{"formula": "ordered Hg0.75Cd0.25Se", "sg": "No. 160", "xc": "PET-OMat-S (machine-learned potential)", "cell volume per atom [Å³/atom]": 30.6}